Simulation summary

We ran r2SCAN+SOC on V substituting for Mo in MoNi5 (P-62m) (1 in 6) (remark: doubtful: it includes the strain energy of another functional's geometry) and found that its energy of substitution is -0.63 eV.

We ran vdW-DF-C09 on neutral antisite Pt on the S sublattice (PtS) in a sheet of PtS$_{2}$ (periodic cell with 36 atoms) (remark: doubtful) and found that its EA is 4.45 eV.

We ran PBEsol+DMFT on RuCoNi2 (R-3m) and found that its max. long-lived d moment (PM state) is 0.986 Bohr magnetons, its max. instantaneous d moment is 1.681 Bohr magnetons and its mass enhancement m*/m is 2.300.

We ran rev-vdW-DF2 on a sheet of SnHgSe2 (R3m) (1 layer) and found that its hole eff. mass (directional harmonic avg.) is 0.141 m₀.

We ran r2SCAN on BaMoF$_{6}$ (R$\bar{3}$) and found that its magnetic moment is 0.25 Bohr magnetons per atom.

When Sb substituting for Si (SbSi) in ordered Si$_{0.5}$Ge$_{0.5}$ (P4$_{1}$22) (1 of 32 replaced) is calculated with r2SCAN+SOC (remark: doubtful), the energy of substitution is 0.95 eV.

When the (100) surface of Sr5Se4Te (I4/m) (9.9 Å film) is calculated with PET-OMAD-S+D3(BJ) (machine-learned potential), the γ$_{surf}$ is 0.80 J m⁻².

When MgGeAs2 (I-42d) is calculated with GW (G0W0@HSE06), the calculated largest energy gap near the Fermi level is 1.634 eV and the calculated HOMO-LUMO energy gap ΔE$_{HL}$ is 1.634 eV.